Simulation summary

[HSE06 ΔSCF on r²SCAN+rVV10 geometries] hydroxylated anatase TiO2(001) surface (4.7 terminal OH/nm²), surface Ti atom (bonded to 6 O; 1.4 Å below the adsorbate-free surface's top heavy atom) beside the adsorbed product of the step O-Ti(OEt)3* + H2O → O-Ti(OH)(OEt)2* + EtOH (earlier: Ti(OEt)4 monomer binds at O-H and loses OEt as EtOH), surface coverage 0.78 nm⁻² (remark: its lab check passed, but had no case like this; the real surface's full reconstruction is left out; the product may have lower forms; less sure for a transition metal in a compound): core-level Ti 2p3/2 binding-energy shift (relative to the substrate's own line) = -0.49 eV
[HSE06 on r²SCAN geometries] isolated Ti atom dissolved interstitially in an amorphous Si-rich SiN:H dielectric (H atomic fraction 13%), 0 charge state, average over supercells (remark: not checked against measurements; the glass is a bond-switching model; an electronic state is unsure; a lower path may be missing): barrier to migrate 10 Å from its lowest site = 3.45 eV
[r²SCAN] monoclinic HfO2 in P21/c, As on O's site, on the 4e site with 3 Hf + 1 O neighbours at a mean 2.19 Å: Bader charge of the As atom (defect charge +7) = 2.83 e
[r²SCAN] TiN in Fm-3m, free-standing 1.06 nm thick (100) film, 5 atomic layers, with 5.6 H atoms/nm² adsorbed in an ordered layer on the top face, 300 K, current along [011] (remark: not checked against measurements; the adsorbed layer is unstable against desorbing as molecules): ballistic conductance per width (Fermi level shifted by -0.2 eV) = 13.3 G₀/nm, ballistic conductance per width (Fermi level shifted by -0.1 eV) = 14.4 G₀/nm, ballistic conductance per width (Fermi level shifted by +0.1 eV) = 16.4 G₀/nm, ballistic conductance per width (Fermi level shifted by +0.2 eV) = 17.0 G₀/nm
[PBEsol on HSE06 geometries] theta-alumina, H_i–H_i center, charge -1, spin 1/2, about C1 symmetry, nucleus: O with 3 Al at 1.77 to 1.88 Å, 2.26 Å from the atom with the most spin (remark: this charge is never the stable one): isotropic ¹⁷O hyperfine coupling a = -36.0 MHz, axial ¹⁷O hyperfine coupling b (A∥ = a + 2b) = -6.81 MHz, quadrupole coupling eQVzz/h of ¹⁷O = 2.71 MHz, net spin on the atom (in its Voronoi cell) = 0.042 electrons
[rev-vdW-DF2] reaction MoHCp(CO)3* + O* → MoH(CO)3* + cyclo[CH(O)CHCHCHCH]* on Mo(110) precovered with 11.4 O per nm², in-plane cell area 1.75 nm² (remark: this method missed its lab check on clean surfaces' barriers; the layer has a lower arrangement that the search missed; the barrier may be far too high, as the path may not begin at the reactant's lowest pose; only an estimate, as no saddle converged; the clean surface's cell may differ in width; the clean surface's value is doubtful): energy of the transition state less that on the clean surface, both relative to the gas = 3.99 eV
[r²SCAN ΔSCF on r²SCAN+rVV10 geometries] (101) face of alpha-cristobalite SiO2 carrying 4.9 hydroxyls per square nanometre as single silanols, C atom (in C3H9O3Si; bonded to 3 H and Si; one of 2 alike) of the adsorbed product of the step O-SiMe3* + O3 → O-SiMe2(CH2-OOOH)* (earlier: SiMe3(NMe2) binds at O-H and loses NMe2 as HNMe2), surface coverage 0.61 nm⁻² (remark: not checked against measurements; the product may have lower forms): core-level C 1s binding-energy shift (relative to C bonded to 3 H and Si in gaseous SiMe3(NMe2)) = 0.02 eV
[r²SCAN] HfO2 + 6.25 at.% Al + 6.25 at.% Nb (cation basis), orthorhombic Pbca, antipolar, epitaxial constraint: polar phase (001), biaxial strain +2%, orientation of lowest energy for this phase, 1 SQS, Hf28Al2Nb2O64 (remark: not checked against measurements): energy relative to the monoclinic film = 107.4 meV per formula unit
[harmonic transition-state theory on optB88-vdW//rev-vdW-DF2] loss of one O atom from adsorbed RuOF4 to the Ru(0001) surface, leaving RuF4* and O*, at an aluminum precoverage of 13.8 atoms per nm², in-plane cell area 1.02 nm² (remark: the same calculation in rev-vdW-DF2 missed its lab check on clean surfaces' barriers; no saddle, as the path falls straight to the products; may be too fast, as any rise to the separated fragments isn't counted; further bonds break past the saddle): log10 of the reaction probability per collision from the gas (300 °C) = 0.0
[r²SCAN on HSE06 geometries] wurtzite GaN in P63mc, Li on Ga's site next to O on N's site, charge +1, spin 1, about C1 symmetry, nucleus: Ga with 4 N at 1.93 to 1.95 Å, 1.95 Å from the atom with the most spin, the 3rd highest in isotropic coupling's size of 3 such: quadrupole coupling eQVzz/h of ⁶⁹Ga = 11.3 MHz, net spin on the atom (in its Voronoi cell) = -0.004 electrons
[HSE06 ΔSCF on r²SCAN geometries] amorphous gallium zinc oxide with an atomic Ga:Zn ratio of 1:5, O atom (neighbours Ga at 1.84 Å (which has 4 O), Ga at 1.88 Å (4 O), Ga at 1.97 Å (3 O); 3.52 Å from the defect) at an O vacancy (charge 0; the missing O was bonded to 1 Ga and 3 Zn; nearest metals Ga at 1.6 Å, Zn at 1.7 Å, Zn at 2.6 Å, Zn at 2.8 Å and Ga at 3.2 Å) (remark: not checked against measurements; a learned potential made the glass): core-level O 1s binding-energy shift (relative to its element's mean in the defect-free film) = 0.23 eV
[HSE06 on r²SCAN geometries] MgZnO2 (Pmc21) with Ce on 12.5% of the Mg sites (2.6×10²¹ cm⁻³), ordered alloy, periodic array of neutral dopants, at the undoped r2SCAN lattice, no spin-orbit coupling (remark: this method missed its lab check): computed change in the band gap on doping (between the host-like band edges) = -0.150 eV
[r²SCAN] HfN in Fm-3m, interstitial Cl, most stable site, Cl takes a site of N and pushes that atom out, Cl next to 4 N and 6 Hf, host N displaced off the lattice sites: vibrational energy ħω of Cl in the fixed host (lowest of three modes) = 44 meV, vibrational energy ħω of Cl in the fixed host (middle of three modes) = 44 meV, vibrational energy ħω of Cl in the fixed host (highest of three modes) = 48 meV
[transition-state theory with Eckart tunneling on PBE0-D3(BJ)//ωB97X-D3(BJ)] homogeneous gas reaction Sn(CH3)4 + SiHCl → Sn(SiHClCH3)(CH3)3 (bond insertion) (remark: the same calculation in ωB97M-V missed its lab check on rates; may be far slower at low pressure): log10 of the rate constant in cm³ molecule⁻¹ s⁻¹ (100 °C, high-pressure limit) = -14.4, log10 of the rate constant in cm³ molecule⁻¹ s⁻¹ (200 °C, high-pressure limit) = -14.4, log10 of the rate constant in cm³ molecule⁻¹ s⁻¹ (300 °C, high-pressure limit) = -14.3, log10 of the rate constant in cm³ molecule⁻¹ s⁻¹ (400 °C, high-pressure limit) = -14.2
[HSE06 on r²SCAN geometries] Te-substituted diamond (Fd-3m, Te/(Te+C) = 0.781%, Te content 1.4×10²¹ cm⁻³), without spin-orbit coupling, r2SCAN cell size and shape kept as before doping, periodically spaced neutral dopants, local point group 3m (remark: not checked against measurements; another form is close in energy, and other methods may prefer it): computed mean energy of the impurity band in the gap (above the valence band edge) = 4.08 eV, computed bottom of the impurity band in the gap (above the valence band edge) = 3.80 eV, computed top of the impurity band in the gap (above the valence band edge) = 4.20 eV, filling of the impurity band in the gap = 100 %, share on Te of the impurity band in the gap = 37 %, share on Te's neighbors of the impurity band in the gap = 32 %
[HSE] an As vacancy with added H near the interface of Al2O3 on As-terminated In0.5Ga0.5As(001), 1.1 Å into the In0.5Ga0.5As from interface 1, the upper As-terminated (001) face of In0.5Ga0.5As against Al2O3 (remark: one site in one model; the passivant doesn't stay bonded at the defect; its depth differs with its charge): net spin moment (charge state +4) = 0.00 μB, length of the H atom's shortest bond, to O (charge state +4) = 0.970 Å, intrinsic atomic orbital (IAO) charge of the H atom (charge state +4) = 0.42 e